Calculated properties

ordered Mo0.5W0.5Si2 (space group P4/nmm) by PBEsol => DOS within ~0.4 eV of EF 0.113 states/eV per atom
Na2CuSbS4 (space group Pmm2) by r2SCAN => DOS within ~0.4 eV of EF 0.396 states/eV per atom, electron spin polarization in an energy window around EF -44.70 %, maximum local spin moment 0.353 Bohr magnetons, energy per atom referenced to the I-42m atomic arrangement 127.3 meV per atom
iron diboride (space group P6/mmm) by vdW-DF-cx+SOC => DOS within ~0.4 eV of EF 0.666 states/eV per atom, maximum local spin moment 0.557 Bohr magnetons, maximum on-site orbital magnetic moment (absolute value) 0.015 Bohr magnetons
intermetallic CoNi12Li3 (space group P4/mmm) by r2SCAN => DOS within ~0.4 eV of EF 0.847 states/eV per atom, electron spin polarization in an energy window around EF -64.02 %, polycrystalline shear modulus in the Voigt-Reuss-Hill approximation 74.43 GPa, E_Hill 193.5 GPa, C11 214.5 GPa, C12 134.8 GPa
intermetallic WTa2Al8 (space group C2/m), -2% strain applied along the [001] axis by PBEsol => DOS within ~0.4 eV of EF 0.396 states/eV per atom, energy difference ΔE with respect to the unstrained lattice 3.324 meV per atom, axial stress under uniaxial loading (tensile positive) -3.499 GPa
VMnFeMg (space group F-43m) by r2SCAN (remark: doubtful) => DOS within ~0.4 eV of EF 0.564 states/eV per atom, electron spin polarization in an energy window around EF -6.57 %, maximum local spin moment 3.739 Bohr magnetons
pyrite-type iridium(IV) oxide, (001) in-plane biaxial strain of -3% by mBEEF => DOS within ~0.4 eV of EF 0.613 states/eV per atom
MnSnGe (space group I4mm), spins parallel by rMS-RPBEl => DOS within ~0.4 eV of EF 0.481 states/eV per atom, electron spin polarization in an energy window around EF -15.94 %, maximum local spin moment 2.906 Bohr magnetons
CuVO3 (copper vanadium oxide) (space group Im-3), (111) in-plane biaxial strain of +1.6% by r2SCAN => DOS within ~0.4 eV of EF 0.515 states/eV per atom, energy difference ΔE with respect to the unstrained lattice 5.145 meV per atom, mean in-plane normal stress in the tension-positive convention 5.685 GPa
Sb4MnSe8 (space group R-3m) by vdW-DF-cx => DOS within ~0.4 eV of EF 0.396 states/eV per atom, electron spin polarization in an energy window around EF 11.68 %, maximum local spin moment 3.766 Bohr magnetons
Zr2CoIn8 (space group P4/mmm) by PBEsol => DOS within ~0.4 eV of EF 0.455 states/eV per atom
Al2B5N4P3 (space group Imm2) by r2SCAN => DOS within ~0.4 eV of EF 0.161 states/eV per atom
intermetallic Cu3ZnAl2 (space group Imma) by TM => DOS within ~0.4 eV of EF 0.188 states/eV per atom
VSb3S8 (space group R-3m), keeping the VSb3Se8 lattice by r2SCAN+rVV10 => DOS within ~0.4 eV of EF 0.309 states/eV per atom, electron spin polarization in an energy window around EF -5.41 %, maximum local spin moment 1.776 Bohr magnetons
Mn3Cr5Fe3Si5 (manganese chromium iron silicide) (space group R3m), (0001) in-plane biaxial strain of +3% by PBEsol (remark: doubtful: the cells may be in different spin or electronic states, so their differences needn't come from the stated change) => DOS within ~0.4 eV of EF 0.892 states/eV per atom
ordered Ag4Al1.5Ga1.5 (space group Pm), Pm site ordering, fraction of unlike pairs = 29% by r2SCAN => DOS within ~0.4 eV of EF 0.268 states/eV per atom, configurational energy relative to the ordered Pm structure containing 67% unlike pairs -2.622 meV per atom
Pd6AlSb (palladium aluminum antimonide) (space group Amm2) by HSE06 => DOS within ~0.4 eV of EF 0.267 states/eV per atom
TiSn2Pt2Se10 (titanium tin platinum selenide) (space group C2/m), P = 1.5 GPa by rev-vdW-DF2 => DOS within ~0.4 eV of EF 0.275 states/eV per atom
ordered Sc2Te0.25S0.75 (space group I4mm) by mBEEF => DOS within ~0.4 eV of EF 0.698 states/eV per atom
UNi2Ge2 (uranium nickel germanide) (space group I4/mmm), (100) in-plane biaxial strain of +2% by HSE06 => DOS within ~0.4 eV of EF 0.424 states/eV per atom, maximum local spin moment 2.087 Bohr magnetons
LiAgCu4Ga2S8 (space group Amm2), at 15 GPa by LDA => DOS within ~0.4 eV of EF 0.509 states/eV per atom
Y2V2O7 (space group Fd-3m), +2.25% biaxial strain in the (111) plane by r2SCAN => DOS within ~0.4 eV of EF 0.283 states/eV per atom, electron spin polarization in an energy window around EF 99.93 %, maximum local spin moment 1.062 Bohr magnetons, energy difference ΔE with respect to the unstrained lattice -5.586 meV per atom, mean in-plane normal stress in the tension-positive convention 6.933 GPa
Tl6WO12 (thallium tungsten oxide) (space group R-3), keeping the Bi6WO12 lattice by PBEsol => DOS within ~0.4 eV of EF 0.449 states/eV per atom
intermetallic WNb10 (space group C2/m) by HSE06 => DOS within ~0.4 eV of EF 1.069 states/eV per atom
Y8C2BiAs3 (space group Amm2), on the lattice of Y8C2BiSb3 by r2SCAN+SOC => DOS within ~0.4 eV of EF 0.717 states/eV per atom
Pd5S5O3 (space group Cm) by r2SCAN => DOS within ~0.4 eV of EF 0.416 states/eV per atom
intermetallic FePt2 (space group I41/amd), AFM, alternating (110) planes by HSE06 => DOS within ~0.4 eV of EF 0.453 states/eV per atom, maximum local spin moment 3.691 Bohr magnetons, ΔE relative to the FM-initialized calculation 162.1 meV per Fe atom
NbW2Al (space group I41/amd) by r2SCAN+SOC => DOS within ~0.4 eV of EF 0.733 states/eV per atom, energy per atom referenced to the I4/mmm atomic arrangement -14.00 meV per atom
brownmillerite Sr2Fe2O5 (space group Pbcm) by SOGGA11 => DOS within ~0.4 eV of EF 0.491 states/eV per atom, electron spin polarization in an energy window around EF -34.13 %, maximum local spin moment 3.733 Bohr magnetons [lab value: Sr2Fe2O5 (Pnma): ordered moment = 4.5 μB (for Fe, 77 K)]
Sc6Bi2SbSe3 (space group C2/m) by HSE03 => DOS within ~0.4 eV of EF 0.425 states/eV per atom
AuRuNiSi3 (space group Pm) by HISS => DOS within ~0.4 eV of EF 0.233 states/eV per atom
Mo3AlC2 MAX phase by PBEsol => DOS within ~0.4 eV of EF 0.703 states/eV per atom, polycrystalline shear modulus in the Voigt-Reuss-Hill approximation 113.0 GPa, E_Hill 291.4 GPa, C11 374.1 GPa, C12 156.5 GPa, C13 159.7 GPa